orthorhombic ordered Mg0.2Cd0.4Zn0.4O (C222_1); TPSS (remark: doubtful: it includes the strain energy of another functional's geometry); E_form -1.49 eV per atom
orthorhombic bismuth nickelate; r²SCAN (remark: doubtful: a missing or small moment may come from starting with too little spin, or none); E_form -1.13 eV per atom
triclinic C3H3N7S3 (P-1); r2SCAN+D3(BJ); E_form 0.28 eV per atom
monoclinic C2MgN2Se2 (P2_1/c); rVV10; E_form -0.10 eV per atom
triclinic ordered AlP0.5Sb0.5 (P1); SevenNet-0 (machine-learned potential); E_form -0.36 eV per atom
TaSn3SSe7 (P3m1); rVV10; E_form -0.39 eV per atom
AuCu3-type Al3Pu; PBEsol (remark: not the ground state); E_form -0.34 eV per atom [lab value: Al3Pu (phase not stated): formation enthalpy = -180.8 kJ/mol]
orthorhombic AgSbSe (Pnma); PBEsol; E_form -0.04 eV per atom
hexagonal C3Hf4Sn (P6_3/mmc); PBEsol; E_form -0.94 eV per atom
trigonal Se2Te (P-3m1); HSE06+D3(BJ); E_form 0.03 eV per atom
tetragonal O4PtZr (I4_1md); SCAN (remark: doubtful: it includes the strain energy of another functional's geometry); E_form -2.21 eV per atom
Sn6PdSe2 (P-62m); PBEsol; E_form -0.16 eV per atom
hexagonal BaO4Pb3 (P-62c); PBEsol; E_form -1.56 eV per atom
tetragonal CoMn2Ni9 (P4/mmm); PBEsol; E_form -0.05 eV per atom
Pt3Co3Al2 (Pmmm); HSE06 (remark: doubtful: it includes the strain energy of another functional's geometry); E_form -0.72 eV per atom
trigonal ordered InTe0.5Se0.5 (P3m1); rev-vdW-DF2; E_form -0.37 eV per atom
cubic SiTa6W (Pm-3); BEEF-vdW; E_form -0.13 eV per atom
PbCd2SeTe2 (Cm); PBEsol; E_form -0.32 eV per atom
orthorhombic GeSi2 (Cmcm); r²SCAN; E_form 0.60 eV per atom
orthorhombic Ni5Pt7 (Pmm2); HSE06 (remark: doubtful: it includes the strain energy of another functional's geometry); E_form -0.31 eV per atom
tetragonal OSeZn2 (P-4m2); LDA; E_form -1.11 eV per atom
orthorhombic silver aluminum oxide; HSE06; E_form -2.03 eV per atom
Sc5Sb4S (I4/m); PBEsol; E_form -1.16 eV per atom
tetragonal CsNa2NbO4 (I-42m); r²SCAN; E_form -2.40 eV per atom